Computed values

Compound, Case, Theory, Remark, Quadrupole coupling C_Q of ⁶⁷Zn [MHz]
low-density amorphous InGaZnO4 (5.24 g/cm³), "Zn atom (bonded to 4 O; 3.43 Å from the defect) at an O vacancy holding two H (charge 0; as two H on metals; the missing O was bonded to 2 Ga and 1 Zn; nearest metals Ga at 1.7 Å, Ga at 1.9 Å, Zn at 3.4 Å, In at 3.9 Å and Ga at 4.1 Å)", HSE06 on r²SCAN geometries, such values missed their lab check; a learned potential made the glass, 28.9